Task: estimate the r2SCAN+rVV10 result for a lone W adatom on the Si-alloyed Cu(111) surface, with Si in 25% of top-layer sites (remark: functionals disagree on its spin; the added element's arrangement is assumed).
Answer: energy change on exchange with a surface atom -2.184 eV

Q: What does r2SCAN+rVV10 give for a single W adatom on Al(111) with Ti in a quarter of its top layer (remark: the added element's arrangement is assumed)?
A: The energy change on exchange with a surface atom is -2.745 eV.